First-principles data

With r2SCAN, we obtain for an O atom (bonded to 1 Ga and 2 Zn at 1.84 to 1.95 Å) in non-crystalline Ga-Zn oxide of metal composition Ga:Zn = 1:5 (non-defective cell, melt-quench realization 2) (remark: such values missed their lab check; a learned potential made the glass; the sign means little, as η is near 1) a ¹⁷O NMR quadrupolar coupling parameter C_Q of 4.63 MHz and a quadrupolar asymmetry of 0.96.
With LAK on r2SCAN geometries, we obtain for an O atom (bonded to 1 In and 2 Ga at 1.85 to 2.42 Å) in non-crystalline In-Ga oxide of metal composition In:Ga = 1:5 (non-defective cell, melt-quench realization 1) (remark: such values missed their lab check; a learned potential made the glass; the sign means little, as η is near 1) a ¹⁷O NMR quadrupolar coupling parameter C_Q of -3.23 MHz.
Calculations on an O atom (bonded to 1 In, 2 Ga and 1 Zn; 3.92 Å from the defect) at an O vacancy holding one H (charge +1; as H on metal; the missing O was bonded to 2 In and 1 Zn; nearest metals In at 2.1 Å, In at 2.1 Å, Zn at 2.7 Å, Zn at 3.6 Å and Zn at 3.6 Å) in amorphous InGaZnO4 of low density (5.53 g/cm³) with r2SCAN (remark: such values missed their lab check; a learned potential made the glass) yield a ¹⁷O NMR quadrupolar coupling parameter C_Q of 4.03 MHz and a quadrupolar asymmetry of 0.13.
Calculations on an O atom (bonded to 3 Ga; 1.73 Å from the defect) at interstitial H (charge +1; as a hydroxyl; nearest metals Ga at 2.4 Å, Ga at 2.5 Å, Ga at 2.5 Å, Ga at 2.7 Å and Ga at 2.8 Å) in amorphous Ga2O3 (a-Ga2O3) with LAK on r2SCAN geometries (remark: such values missed their lab check; a learned potential made the glass) yield a ¹⁷O NMR quadrupolar coupling parameter C_Q of 5.05 MHz.
Calculations on an O atom (bonded to 2 In and 1 Ga; 2.89 Å from the defect) at an O vacancy holding one H (charge -1; as H on metal; the missing O was bonded to 1 Ga and 2 Zn; nearest metals In at 1.6 Å, In at 1.8 Å, Zn at 1.9 Å, Zn at 3.5 Å and In at 3.6 Å) in a-InGaZnO (In:Ga:Zn = 5:1:3) with HSE06 on r2SCAN geometries (remark: such values missed their lab check; a learned potential made the glass; it may ionize in a larger cell; metals trap two of the electrons, and in HSE06 such forms are almost never as stable as charge +1) yield a ¹⁷O NMR quadrupolar coupling parameter C_Q of -3.50 MHz.
With LAK on r2SCAN geometries, we obtain for an O atom (bonded to 2 In and 2 Ga; 2.74 Å from the defect) at interstitial H (charge +1; as a hydroxyl; nearest metals Ga at 2.4 Å, In at 2.6 Å, In at 2.9 Å, Zn at 3.0 Å and Ga at 3.1 Å) in a-InGaZnO (In:Ga:Zn = 2:3:1) (remark: such values missed their lab check; a learned potential made the glass; includes a lasting rearrangement of the glass) a ¹⁷O NMR quadrupolar coupling parameter C_Q of 2.35 MHz.
Calculations on an O atom (bonded to 2 In and 2 Zn; 3.80 Å from the defect) at an O vacancy holding two H (charge +2; as one H on metal and a hydroxyl; the missing O was bonded to 2 In and 2 Zn; nearest metals Zn at 1.9 Å, In at 2.2 Å, In at 2.2 Å, Zn at 2.6 Å and Zn at 3.5 Å) in amorphous In-Ga-Zn oxide (In:Ga:Zn = 2:1:1) with r2SCAN (remark: such values missed their lab check; a learned potential made the glass) yield a ¹⁷O NMR quadrupolar coupling parameter C_Q of 2.92 MHz and a quadrupolar asymmetry of 0.35.
Calculations on an O atom (bonded to 1 In and 2 Zn; 2.89 Å from the defect) at an O vacancy holding two H (charge +2; as one H on metal and a hydroxyl; the missing O was bonded to 4 In; nearest metals In at 2.0 Å, In at 2.1 Å, In at 2.4 Å, In at 2.6 Å and In at 3.5 Å) in non-crystalline In-Zn oxide of metal composition In:Zn = 1:1 with r2SCAN (remark: such values missed their lab check; a learned potential made the glass) yield a ¹⁷O NMR quadrupolar coupling parameter C_Q of 3.95 MHz and a quadrupolar asymmetry of 0.86.
With r2SCAN, we obtain for an O atom (bonded to 3 In; 2.93 Å from the defect) at an O vacancy (charge 0; the missing O was bonded to 3 In and 1 Zn; nearest metals Zn at 1.6 Å, In at 1.9 Å, In at 2.5 Å, In at 2.9 Å and In at 3.1 Å) in a-InGaZnO (In:Ga:Zn = 3:1:2) (remark: such values missed their lab check; a learned potential made the glass; it may ionize in a larger cell) a ¹⁷O NMR quadrupolar coupling parameter C_Q of 5.53 MHz and a quadrupolar asymmetry of 0.48.
With HSE06 on r2SCAN geometries, we obtain for an O atom (bonded to 2 In and 1 Ga; 2.98 Å from the defect) at an O vacancy (charge 0; the missing O was bonded to 2 In and 1 Ga; nearest metals Ga at 1.6 Å, In at 2.0 Å, In at 2.2 Å, Ga at 3.0 Å and In at 3.5 Å) in non-crystalline In-Ga oxide of metal composition In:Ga = 3:1 (remark: such values missed their lab check; a learned potential made the glass) a ¹⁷O NMR quadrupolar coupling parameter C_Q of 6.39 MHz.
Calculations on an O atom (bonded to 4 In and 1 Ga; to 3 In and 1 Ga without the defect; 3.44 Å from the defect) at interstitial H (charge +1; as a hydroxyl; nearest metals In at 2.5 Å, Zn at 2.6 Å, In at 2.8 Å, In at 2.8 Å and Zn at 2.8 Å) in a-InGaZnO (In:Ga:Zn = 3:1:1) with HSE06 on r2SCAN geometries (remark: such values missed their lab check; a learned potential made the glass; includes a lasting rearrangement of the glass) yield a ¹⁷O NMR quadrupolar coupling parameter C_Q of -2.90 MHz.
With HSE06 on r2SCAN geometries, we obtain for an O atom (bonded to 1 In and 2 Zn; 3.67 Å from the defect) at an O vacancy holding one H (charge +1; as H on metal; the missing O was bonded to 1 Ga and 2 Zn; nearest metals Ga at 1.8 Å, Zn at 2.0 Å, Zn at 2.5 Å, Zn at 3.5 Å and Zn at 3.7 Å) in a-InGaZnO (In:Ga:Zn = 1:1:2) (remark: such values missed their lab check; a learned potential made the glass) a ¹⁷O NMR quadrupolar coupling parameter C_Q of 2.66 MHz.
With HSE06 on r2SCAN geometries, we obtain for an O atom (bonded to 4 In at 2.10 to 2.30 Å) in a-InGaZnO (In:Ga:Zn = 10:1:1) (non-defective cell, melt-quench realization 3) (remark: such values missed their lab check; a learned potential made the glass) a ¹⁷O NMR quadrupolar coupling parameter C_Q of 2.69 MHz.
With HSE06 on r2SCAN geometries, we obtain for an O atom (bonded to 1 In and 3 Zn; 3.00 Å from the defect) at interstitial H (charge -1; as H on metal; nearest metals In at 1.8 Å, Zn at 1.8 Å, Ga at 2.8 Å, In at 2.9 Å and Zn at 3.0 Å) in amorphous In-Ga-Zn oxide (In:Ga:Zn = 4:2:3) (remark: such values missed their lab check; a learned potential made the glass; usually not the lowest form at this charge) a ¹⁷O NMR quadrupolar coupling parameter C_Q of -2.30 MHz.
With LAK on r2SCAN geometries, we obtain for an O atom (neighbours Zn at 1.91 Å (which has 4 O), Zn at 1.98 Å (4 O), In at 2.10 Å (4 O); 1.74 Å from the defect) at an O vacancy (charge +2; the missing O was bonded to 2 In and 2 Zn; nearest metals In at 2.2 Å, Zn at 2.2 Å, Zn at 2.2 Å, In at 2.3 Å and Zn at 3.6 Å) in amorphous In-Ga-Zn oxide (In:Ga:Zn = 5:1:6) (remark: such values missed their lab check; a learned potential made the glass; includes a lasting rearrangement of the glass) a ¹⁷O NMR quadrupolar coupling parameter C_Q of 4.64 MHz and a quadrupolar asymmetry of 0.50.
With r2SCAN with semicore states, we obtain for an O atom (bonded to 2 Ga and 1 Zn at 1.84 to 2.06 Å) in a-InGaZnO (In:Ga:Zn = 1:2:1) (non-defective cell, melt-quench realization 2) (remark: such values missed their lab check; a learned potential made the glass) a ¹⁷O NMR quadrupolar coupling parameter C_Q of 4.39 MHz.
Calculations on an O atom (bonded to 2 Ga and 1 Zn; 3.09 Å from the defect) at interstitial H (charge -1; as a hydroxyl; nearest metals Zn at 2.6 Å, Ga at 2.6 Å, Ga at 2.7 Å, In at 3.3 Å and In at 3.3 Å) in a-InGaZnO (In:Ga:Zn = 1:3:2) with LAK on r2SCAN geometries (remark: such values missed their lab check; a learned potential made the glass; metals trap two of the electrons, and in HSE06 such forms are almost never as stable as charge +1) yield a ¹⁷O NMR quadrupolar coupling parameter C_Q of 4.65 MHz.
With HSE06 on r2SCAN geometries, we obtain for an O atom (bonded to 1 In and 3 Ga; to 1 In and 2 Ga without the defect; 3.47 Å from the defect) at interstitial H (charge -1; as a hydroxyl; nearest metals Zn at 2.5 Å, Ga at 2.5 Å, In at 2.7 Å, Ga at 2.8 Å and Ga at 2.8 Å) in a-InGaZnO (In:Ga:Zn = 2:2:1) (remark: such values missed their lab check; a learned potential made the glass; metals trap two of the electrons, and in HSE06 such forms are almost never as stable as charge +1) a ¹⁷O NMR quadrupolar coupling parameter C_Q of -2.24 MHz.
Calculations on an O atom (bonded to 1 In and 3 Ga at 1.87 to 2.62 Å) in a-InGaZnO (In:Ga:Zn = 1:4:1) (non-defective cell, melt-quench realization 2) with LAK on r2SCAN geometries (remark: such values missed their lab check; a learned potential made the glass) yield a ¹⁷O NMR quadrupolar coupling parameter C_Q of 4.02 MHz.
Calculations on an O atom (bonded to 1 In, 1 Ga and 1 Zn at 1.81 to 2.15 Å) in a-InGaZnO (In:Ga:Zn = 2:1:2) (non-defective cell, melt-quench realization 3) with HSE06 on r2SCAN geometries (remark: such values missed their lab check; a learned potential made the glass) yield a ¹⁷O NMR quadrupolar coupling parameter C_Q of 5.33 MHz.
Calculations on an O atom (bonded to 1 Ga and 3 Zn; to 1 Ga and 2 Zn without the defect; 3.40 Å from the defect) at interstitial H (charge -1; as a hydroxyl; nearest metals Zn at 2.5 Å, Ga at 2.6 Å, Zn at 2.6 Å, Zn at 2.6 Å and Zn at 2.6 Å) in non-crystalline Ga-Zn oxide of metal composition Ga:Zn = 1:1 with HSE06 on r2SCAN geometries (remark: such values missed their lab check; a learned potential made the glass; it may ionize in a larger cell; metals trap two of the electrons, and in HSE06 such forms are almost never as stable as charge +1; includes a lasting rearrangement of the glass) yield a ¹⁷O NMR quadrupolar coupling parameter C_Q of 4.48 MHz.
With LAK on r2SCAN geometries, we obtain for an O atom (bonded to 3 In; to 2 In and 1 Ga without the defect; 2.82 Å from the defect) at interstitial H (charge -1; as a hydroxyl; nearest metals Ga at 2.4 Å, In at 2.7 Å, In at 2.8 Å, In at 2.8 Å and In at 3.2 Å) in amorphous In-Ga oxide (In:Ga = 2:1) (remark: such values missed their lab check; a learned potential made the glass; it may ionize in a larger cell; metals trap two of the electrons, and in HSE06 such forms are almost never as stable as charge +1) a ¹⁷O NMR quadrupolar coupling parameter C_Q of 5.65 MHz.
Calculations on an O atom (bonded to 1 Ga and 3 Zn; 3.18 Å from the defect) at an O vacancy holding one H (charge +1; as H on metal; the missing O was bonded to 1 Ga and 3 Zn; nearest metals Ga at 1.7 Å, Zn at 2.1 Å, Zn at 2.4 Å, Zn at 2.8 Å and Zn at 3.3 Å) in a-InGaZnO (In:Ga:Zn = 1:3:6) with HSE06 on r2SCAN geometries (remark: such values missed their lab check; a learned potential made the glass) yield a ¹⁷O NMR quadrupolar coupling parameter C_Q of -3.28 MHz.
With r2SCAN, we obtain for an O atom (bonded to 4 In; 3.88 Å from the defect) at an O vacancy (charge +2; the missing O was bonded to 3 In; nearest metals In at 2.4 Å, In at 2.6 Å, In at 2.8 Å, In at 3.8 Å and In at 3.9 Å) in amorphous In2O3 (a-In2O3) (remark: such values missed their lab check; a learned potential made the glass) a ¹⁷O NMR quadrupolar coupling parameter C_Q of 2.27 MHz and a quadrupolar asymmetry of 0.12.
Calculations on an O atom (bonded to 2 In and 2 Zn; 2.97 Å from the defect) at an O vacancy (charge 0; the missing O was bonded to 1 In and 3 Zn; nearest metals Zn at 1.7 Å, Zn at 1.8 Å, Zn at 2.1 Å, In at 2.2 Å and Zn at 2.9 Å) in non-crystalline In-Zn oxide of metal composition In:Zn = 1:5 with HSE06 on r2SCAN geometries (remark: such values missed their lab check; a learned potential made the glass; it may ionize in a larger cell) yield a ¹⁷O NMR quadrupolar coupling parameter C_Q of 2.43 MHz.
With HSE06 on r2SCAN geometries, we obtain for an O atom (bonded to 3 Ga; 3.23 Å from the defect) at an O vacancy holding one H (charge +1; as H on metal; the missing O was bonded to 2 Ga and 1 Zn; nearest metals Ga at 1.8 Å, Zn at 2.2 Å, Ga at 2.8 Å, Ga at 3.1 Å and Ga at 3.3 Å) in non-crystalline Ga-Zn oxide of metal composition Ga:Zn = 2:1 (remark: such values missed their lab check; a learned potential made the glass) a ¹⁷O NMR quadrupolar coupling parameter C_Q of 6.13 MHz.
Calculations on an O atom (bonded to 2 In and 1 Ga; 2.53 Å from the defect) at an O vacancy (charge 0; the missing O was bonded to 2 In and 1 Ga; nearest metals Ga at 1.5 Å, In at 1.7 Å, In at 2.7 Å, Ga at 3.1 Å and Ga at 3.2 Å) in amorphous In-Ga oxide (In:Ga = 1:1) with LAK on r2SCAN geometries (remark: such values missed their lab check; a learned potential made the glass) yield a ¹⁷O NMR quadrupolar coupling parameter C_Q of 5.46 MHz.
With r2SCAN, we obtain for an O atom (bonded to 3 In and 1 Zn at 2.07 to 2.42 Å) in non-crystalline In-Zn oxide of metal composition In:Zn = 5:1 (non-defective cell, melt-quench realization 1) (remark: such values missed their lab check; a learned potential made the glass) a ¹⁷O NMR quadrupolar coupling parameter C_Q of 3.56 MHz and a quadrupolar asymmetry of 0.58.
With LAK on r2SCAN geometries, we obtain for an O atom (bonded to 2 In and 2 Zn; 3.85 Å from the defect) at an O vacancy holding one H (charge -1; as H on metal; the missing O was bonded to 3 In and 1 Zn; nearest metals Zn at 1.8 Å, In at 1.8 Å, In at 2.2 Å, Zn at 2.9 Å and In at 3.2 Å) in non-crystalline In-Zn oxide of metal composition In:Zn = 2:1 (remark: such values missed their lab check; a learned potential made the glass; it may ionize in a larger cell; metals trap two of the electrons, and in HSE06 such forms are almost never as stable as charge +1) a ¹⁷O NMR quadrupolar coupling parameter C_Q of 2.07 MHz.
Calculations on an O atom (bonded to 3 Ga; 3.59 Å from the defect) at an O vacancy (charge 0; the missing O was bonded to 3 Ga; nearest metals Ga at 1.4 Å, Ga at 1.5 Å, Ga at 2.1 Å, Ga at 3.2 Å and Ga at 3.3 Å) in non-crystalline Ga-Zn oxide of metal composition Ga:Zn = 5:1 with LAK on r2SCAN geometries (remark: such values missed their lab check; a learned potential made the glass) yield a ¹⁷O NMR quadrupolar coupling parameter C_Q of 6.01 MHz.